First-principles data

r2SCAN+rVV10 run on monoclinic Ba2Ga2As2P in C2/m finished: CIELAB lightness L* = 67, CIE a* = 5, yellowness (b*) = -2, chroma C* = 5
r²SCAN run on Sc2Co2Sn in Immm finished: CIELAB lightness L* = 77, CIE a* = 0.00, yellowness (b*) = 0.00, chroma C* = 0.00
r²SCAN run on monoclinic Zr2Se3 in C2/m finished: CIELAB lightness L* = 55, CIE a* = 8, yellowness (b*) = -3, chroma C* = 8
r²SCAN run on tetragonal Ti5Rh4Cu in P4/mmm finished: CIELAB lightness L* = 69, CIE a* = 6, yellowness (b*) = -6, chroma C* = 9
r²SCAN run on orthorhombic YPd5P2 in Immm finished: CIELAB lightness L* = 74, CIE a* = 3, yellowness (b*) = 8, chroma C* = 8
r²SCAN run on orthorhombic Mg3Pd7P2 in Cmmm finished: CIELAB lightness L* = 83, CIE a* = 0.00, yellowness (b*) = 5, chroma C* = 5
r²SCAN run on PrPd2Ge in Pnma finished: CIELAB lightness L* = 78, CIE a* = -1, yellowness (b*) = 8, chroma C* = 8
r²SCAN run on monoclinic Sc4Cu2In5 in P2/m finished: CIELAB lightness L* = 77, CIE a* = 0.00, yellowness (b*) = 5, chroma C* = 5
r²SCAN run on orthorhombic La3Ir2Pd2Si4 in Immm finished: CIELAB lightness L* = 70, CIE a* = 7, yellowness (b*) = 0.00, chroma C* = 7
r²SCAN run on Mg3Ag2In in P4/mmm finished: CIELAB lightness L* = 94, CIE a* = -1, yellowness (b*) = 4, chroma C* = 4
r²SCAN run on tetragonal Ca2Pt4AgSi3 in P-4m2 finished: CIELAB lightness L* = 81, CIE a* = -3, yellowness (b*) = 14, chroma C* = 15
r²SCAN run on orthorhombic BaSrPd3P3 in Immm finished: CIELAB lightness L* = 66, CIE a* = 3, yellowness (b*) = -1, chroma C* = 3
r²SCAN run on tetragonal Ca2TaPt3Si4 in P-4m2 finished: CIELAB lightness L* = 79, CIE a* = -4, yellowness (b*) = 5, chroma C* = 6
r²SCAN run on orthorhombic Mg5HfPt6 in Cmmm finished: CIELAB lightness L* = 82, CIE a* = 2, yellowness (b*) = 4, chroma C* = 5
r²SCAN run on ScIr2Si2 in P4/nmm finished: CIELAB lightness L* = 75, CIE a* = 1, yellowness (b*) = 3, chroma C* = 4
r²SCAN run on monoclinic AuInGa3 in P2_1/m finished: CIELAB lightness L* = 92, CIE a* = 0.00, yellowness (b*) = 0.00, chroma C* = 0.00